Computed values

compound  space group  system  functional  remark  result
surface decomposition of SiHCl₃* to SiCl₃* + H* on the Si termination of NbSi₂(101̄2)  -  -  harmonic transition-state theory on optB88-vdW//rev-vdW-DF2  the same calculation in rev-vdW-DF2 missed its lab check on barriers; the saddle is mainly another motion than the bond's breaking  log10(kf/s⁻¹) at 200 °C 10.0; log10(kf/s⁻¹) at 300 °C 10.3; log10(kf/s⁻¹) at 400 °C 10.6; common logarithm of the rate constant of the back reaction in s⁻¹ per site, at 300 °C and unit coverages 3.7; log10 γ at 300 °C, γ = reaction probability per gas-surface collision -1.6
amorphous In-Ga oxide (In:Ga = 3:1)  -  O atom (bonded to 2 In and 1 Ga; 2.53 Å from the defect) at interstitial H (charge -1; as a hydroxyl; nearest metals In at 2.6 Å, In at 2.6 Å, In at 3.2 Å, Ga at 3.2 Å and In at 3.3 Å)  r2SCAN  not checked against measurements; a learned potential made the glass; it may ionize in a larger cell; metals trap two of the electrons, and in HSE06 such forms are almost never as stable as charge +1; without the cell's charged background, about 0.2 eV higher per unit of positive charge; with the core hole its sign may differ  O 1s BE shift (initial state only) vs. mean O BE of the defect-free film -0.44 eV; O 1s BE shift (initial state only, same atom, defective minus pristine) 0.13 eV
clean Cu(100) single-crystal surface  -  ordered monolayer of the thiol C12H10S (R-SH → RS* + ½ H2, R = biphenyl-4-yl), 4.51 molecules/nm², 2 per cell  rev-vdW-DF2  not checked against measurements  Φ_bare 4.81 eV
Ru(cyclo[CH2CHCHCHCHCH])(cymene) adsorbed on Ru(10-11)  -  cymene: p-cymene  RPBE//rev-vdW-DF2  the same calculation in rev-vdW-DF2 missed its lab check  reaction energy of formation from solid ruthenium, gaseous CH₄ and gaseous H₂ 17.53 eV
gaseous Ti(OtBu)⁻  -  triplet, anion of: (tert-butoxo)titanium  r²SCAN-D4//ωB97X-D3(BJ)  the singlet is spin-contaminated, so the true gap is probably about twice this  relative electronic energy of the singlet (triplet = 0) 0.37 eV
transfer of the cyclic ligand from Ta(cyclo[CCHCHCHCH])* to the Si-terminated TaSi₂(101̄2) surface, leaving a bare Ta adatom  -  -  harmonic transition-state theory on rev-vdW-DF2  this method missed its lab check on barriers  log10(kf/s⁻¹) at 200 °C -18.9; log10(kf/s⁻¹) at 300 °C -13.2; log10(kf/s⁻¹) at 400 °C -9.2; common logarithm of the rate constant of the back reaction in s⁻¹ per site, at 300 °C and unit coverages 4.0
tetragonal TiBaO₃  P4mm  P at the Ba position (PBa), chemical potentials referenced to the elemental phases  rev-vdW-DF2 with HSE06 band edges  the perfect host is probably unstable at 0 K; not checked against measurements  formation energy with the Fermi level at midgap 3.67 eV; favored charge state for the Fermi level at the gap center 3 e
unsupported 8-cation-layer (011) slab cleaved from ferroelectric o-HfO₂ (Pca21)  -  polar axis along c, each face with 1 extra O in peroxide form per 37 Å² surface cell  r²SCAN+rVV10  not checked against measurements; it may have no barrier to the lower form; only metastable  relative change in interlayer spacing from the bulk value for cation layers 7 and 8 (layer 1 at the positive face of the polarisation) -31.7 %
the gas-phase dissociative electron attachment e⁻ + [ZnCl2]2 → ZnCl2⁻ + ZnCl2  -  -  B2GP-PLYP-D3(BJ)//ωB97X-D3(BJ)  not checked against measurements  thermochemical onset at 0 K -0.15 eV
a free-standing (-111) film of 8 cation layers cut from monoclinic (P21/c) ZrO2  -  with 4 × (O replaced by 2 F) on each face per 44 Å² cell  r²SCAN+rVV10  not checked against measurements; the k-mesh can miss a band edge  mean ionization potential (IP) of the top and bottom surfaces 9.54 eV; mean of the top- and bottom-surface EAs 5.36 eV; calculated energy gap (counting any surface states) 4.18 eV
sinoite (Si₂ON₂)  -  Ir at the Si position (IrSi)  G0W0@r²SCAN + r²SCAN relaxation energies  spin-orbit coupling matters here, and is left out; less sure for a partly filled d or f shell; the host's gap may be too narrow; not converged with the cell's size; not checked against measurements  (1+/0) charge transition level above the VBM 2.42 eV; acceptor ionization energy (0/1-) 3.97 eV; (1-/2-) charge transition level above the VBM 4.82 eV
CaF2-type Al₂Pt  -  -  PBEsol  not checked against measurements  combined area of the spin-up and spin-down Fermi surfaces 37.5 Å⁻²; average Fermi velocity 10.7 ×10⁵ m/s; density of states at the Fermi level 0.394 states/(eV atom)
CoCl₂(101̄4)  -  reaction Co(CH3)2* → Co vacancy + Co(CH3)2(g) at a top Co atom (originally bonded to 5 Cl), 1.49 nm² slab cell  rev-vdW-DF2//r²SCAN+rVV10  not checked against measurements; its electronic state is in doubt  etch product desorption energy 2.74 eV
gaseous CH3CN  -  10 Pa mixed with 100 Pa of N₂  unimolecular rate theory on CCSD(T)//PBE0-D3(BJ)  the same calculation in ωB97M-V missed its lab check on main-group rates; faster routes may be missing  upper-limit log10 k_tot (k_tot in s⁻¹), single-step unimolecular dissociation, all channels, 100 °C -40.5; upper-limit log10 k_tot (k_tot in s⁻¹), single-step unimolecular dissociation, all channels, 200 °C -28.9; upper-limit log10 k_tot (k_tot in s⁻¹), single-step unimolecular dissociation, all channels, 300 °C -21.3; upper-limit log10 k_tot (k_tot in s⁻¹), single-step unimolecular dissociation, all channels, 400 °C -16.1
low quartz (SiO₂)  -  F at the O position next to C at the Si position (FO–CSi), most stable configuration of each charge state  HSE06  the supercell may bias an open shell's anisotropy; depends on the cell's size; its two charges lie on unlike sites or axes; not checked against measurements  (0/-1) charge transition level above the VBM at -1.5% hydrostatic volume change 6.577 eV; (0/-1) charge transition level above the VBM at +1.5% hydrostatic volume change 6.779 eV; Fermi level above EV at which the stable charge state changes between 0 and -1, with -2% biaxial strain in the (001) plane 6.422 eV; CTL (0/-1) from the valence band edge at -1% strain, [100] uniaxial loading, most favourable orientation 6.574 eV; CTL (0/-1) from the valence band edge at +1% strain, [100] uniaxial loading, most favourable orientation 6.690 eV
(Al, H) co-doped rutile TiO₂ (1 Ti-site Al and 1 interstitial H in 8 f.u.)  -  energetically preferred among sampled configurations, (110) thin film coherent with RuO₂, P1 structure, axes a ≤ b of the rutile parent cell  LDA  the same calculation in PBEsol on the r2SCAN+rVV10 structure missed its lab check  optical dielectric constant along the a axis 6.63; high-frequency relative permittivity ε∞ in the b direction 6.75; optical dielectric constant along the c axis 7.32
Σ97 (5 5 12)[1-10] symmetric tilt grain boundary in bcc Mo  -  -  RPBE  the same calculation in r2SCAN missed its lab check  specific grain boundary energy 1.479 J/m²
gas-phase dissociative ionization e⁻ + Zn(vinyl)2 → Zn(vinyl) + C2H3⁺ + 2 e⁻  -  -  B2GP-PLYP-D3(BJ)//ωB97X-D3(BJ)  not checked against measurements  thermochemical onset at 0 K 12.08 eV
parallel bilayer of GaSe-type AlS on H-MoTe2 in AbA BccB stacking  -  stacking listed bottom to top, anions in uppercase, layers strained to a common in-plane lattice constant  optB86b-vdW  not checked against measurements; sensitive to the choice of valence shells  interlayer distance between facing atomic planes 3.339 Å
V_Si near the 4H-SiC/SiO₂ interface, SiO₂ on both polar faces  -  Si-face (0001) 4H-SiC under study at interface 1 with SiO₂, defect depth 3.2 Å in the 4H-SiC  HSE06  one site in one model; shallow levels aren't counted; the defect moves or rebonds away from this site  q(EF = E_VBM), 4H-SiC 2 e; equilibrium charge state at EF = EC in 4H-SiC -3 e
gaseous V(NH2)3  -  name: triamidovanadium  r²SCAN-D4//ωB97X-D3(BJ)  not checked against measurements  vertical ionisation energy (VIE) 7.25 eV; IE_ad 6.61 eV; adiabatic electron affinity 0.30 eV; anion VDE 0.94 eV
InN  P6₃mc  C substituting for In at an IDB*-type inversion domain boundary on (101̄0), charge state +1  HSE06 on r²SCAN geometries  not checked against measurements  E_seg at the site nearest the fault plane, negative for binding -0.139 eV
TMA on the clean Rh(111) surface  -  undissociated, 1.01 molecules/nm²  rev-vdW-DF2  the same calculation in r2SCAN+rVV10 missed its lab check; counts from the monomer, though the vapour can be largely dimers  E_slab+ads − E_slab − E_ads,free -2.23 eV
P-4m2 Si₃Ge with 3.8×10²⁰ C atoms/cm³ occupying 3.12% of the Ge positions  -  ordered alloy, periodically repeated neutral dopants, lattice constants fixed at the undoped r2SCAN values, no SOC  LAK on r²SCAN geometries  not checked against measurements  root-mean-square matrix element for electron scattering by dopants, multiplied by the cell volume, at wavevector transfer 0.57 Å⁻¹ and 0.21 eV from the band edge 22 eV Å³